Computed values

| Crystal | Symmetry | Case | Theory | Result |
|---|---|---|---|---|
| SnZnYb2LiSb | No. 156 | spin-unpolarized | r²SCAN | E_f -0.80 eV per atom |
| rubidium aluminate | No. 33 | - | GGA-PBE | theoretical density 3.72 g cm⁻³; E_hull (compound itself excluded from the hull) -146 meV per atom; cohesive energy 5.12 eV per atom |
| CrTiCl3F3 | C2/c | - | r2SCAN+U | theoretical density 2.50 g cm⁻³ |
| Ce2OBr | No. 119 | - | r2SCAN+rVV10 | maximum atomic magnetic moment μ_max 1.07 μB; saturation magnetization 0.00 T; E(lowest non-FM order) − E(FM) -14 meV per magnetic atom |